{"compound": "hexagonal barium strontium ruthenium oxide BaSrRu2O6", "space_group": "#194", "method": "DFT-r2SCAN", "ΔH_f [eV atom⁻¹]": -2.0}
{"compound": "trigonal potassium lithium indium fluoride K2LiInF6", "space_group": "#164", "method": "PBE0", "computed direct gap E_g^dir [eV]": 8.26, "ρ [g/cc]": 3.25, "decomposition energy ΔE_d (compound minus competing phases) [meV atom⁻¹]": 71}
{"compound": "monoclinic copper mercury oxide CuHgO2", "space_group": "#12", "method": "r2SCAN+rVV10", "average volume per atom [Å³/atom]": 13}
{"compound": "Nowotny–Juza ZnLiAs", "method": "r2SCAN+rVV10", "computed bandgap [eV]": 1.2, "measured": "band gap 1.51 eV"}
{"compound": "tetragonal potassium titanium phosphide K2TiP2", "space_group": "#122", "method": "DD-r2SCANH", "DD-r2SCANH minimum direct gap minus fundamental gap [eV]": 0.00}
{"compound": "ZrBrCl", "space_group": "R3m", "method": "DFT-HSE06", "computed direct gap E_g^dir [eV]": 2.00}
{"compound": "monoclinic Pb3O6S", "space_group": "#11", "method": "DFT-HSE06", "computed bandgap [eV]": 3.9}
{"compound": "LiNdS2", "space_group": "Pm", "system": "gap: HSE06, wavelength: 589, thickness: 500", "method": "PBE with independent particles and HSE06's gap, where absorption reaches 1 per μm", "remark": "by direct transitions alone, 1.63 eV above the indirect gap", "threshold energy hν for an absorption coefficient of 1 per micron [eV]": 2.46}
{"compound": "PdPt2Cl6", "space_group": "P21/c", "method": "r2SCAN+rVV10", "average volume per atom [Å³/atom]": 22}
{"compound": "cubic sodium gold arsenide Na2AuAs", "space_group": "#216", "method": "DFT-r2SCAN", "total magnetic moment per atom [μ_B/atom]": 0.0}
{"compound": "trigonal sodium cobalt indium sulfide NaCo2InS4", "space_group": "#164", "method": "DFT-r2SCAN", "ρ [g/cc]": 4.05, "cohesion energy [eV atom⁻¹]": 3.86}
{"compound": "Be3B2O6", "space_group": "P31m", "method": "DFT-r2SCAN", "ΔH_f [eV atom⁻¹]": -2.8, "measured": "Be3B2O6 (phase not stated): formation enthalpy -3104 kJ/mol (single crystal, 298 K, reaction calorimetry)"}